Computed values

According to r2SCAN meta-GGA, Zr3TiO (zirconium titanium oxide) (Pm-3m, #221) has an enthalpy of formation of -1.16 eV per atom.
According to r2SCAN meta-GGA, ScRh2Sb (Fm-3m) has an enthalpy of formation of -0.82 eV per atom.
At the r2SCAN meta-GGA level, NaY4Se5 (sodium yttrium selenide) (Immm, #71) shows an enthalpy of formation of -2.01 eV per atom.
At the r²SCAN+rVV10 level, Zn3Al2Se6 (C2) shows an enthalpy of formation of -0.91 eV per atom.
At the DFT (PBEsol) level, Pt5TlAs (platinum thallium arsenide) (P4/mmm, #123) shows an enthalpy of formation of -0.14 eV per atom.
At the r2SCAN meta-GGA level, intermetallic Ag24CdSn7 (Imm2, #44) shows an enthalpy of formation of 0.01 eV per atom.
According to r²SCAN+rVV10, RbErTe2 (rubidium erbium telluride) (R-3m, #166) has an enthalpy of formation of -1.63 eV per atom.
According to r²SCAN+rVV10, AgHg2InS4 (silver mercury indium sulfide) (Cm, #8) has an enthalpy of formation of -0.36 eV per atom.
According to r2SCAN meta-GGA, NbSi2 (niobium silicide) (Cmcm, #63) has an enthalpy of formation of -0.40 eV per atom. Measurements on NbSi2 (P6222) find a formation enthalpy of -138 kJ/mol (298 K).
According to r²SCAN+rVV10, BiZr2NbO8 (P-1) has an enthalpy of formation of -3.05 eV per atom.
According to r²SCAN+rVV10, intermetallic La2Ni2Cd (Cmmm, #65) has an enthalpy of formation of -0.33 eV per atom.
At the r2SCAN meta-GGA level, intermetallic SrAg11 (I4_1/amd, #141) shows an enthalpy of formation of -0.07 eV per atom.
According to r²SCAN+U, Cu8 Ir8 O48 Sr15 V1 (P1, #1) has an enthalpy of formation of -1.87 eV per atom.
At the r2SCAN meta-GGA level, intermetallic La2Ni2In (P4/mbm, #127) shows an enthalpy of formation of -0.44 eV per atom.
At the r2SCAN meta-GGA level, SrGa4O7 (strontium gallium oxide) (C2/c, #15) shows an enthalpy of formation of -2.28 eV per atom.
According to DFT (PBEsol), HfTi3N2 (hafnium titanium nitride) (Amm2, #38) has an enthalpy of formation of -1.41 eV per atom.
According to r2SCAN meta-GGA, Ba7BiRu16O48 (barium bismuth ruthenium oxide) (P31m, #157) has an enthalpy of formation of -1.59 eV per atom.
At the HSE06 hybrid DFT level, PbHfO3 (I4/m) shows an enthalpy of formation of -2.52 eV per atom.
According to r2SCAN meta-GGA, CuTa2S4 (copper tantalum sulfide) (Pmc2_1, #26) has an enthalpy of formation of -1.09 eV per atom.
At the r2SCAN meta-GGA level, intermetallic Nb2ReMn3 (P6_3/mmc, #194) shows an enthalpy of formation of -0.12 eV per atom.
At the r2SCAN meta-GGA level, stannite CuZn2InS4 (I-42m, #121) shows an enthalpy of formation of -0.81 eV per atom.
At the r2SCAN meta-GGA level, spinel MgCr2S4 shows an enthalpy of formation of -1.26 eV per atom.
At the r2SCAN meta-GGA level, Cu4SiP8 (I41/a) shows an enthalpy of formation of -0.18 eV per atom.
According to r2SCAN meta-GGA, intermetallic La6PtAg5 (Cmmm, #65) has an enthalpy of formation of -0.42 eV per atom.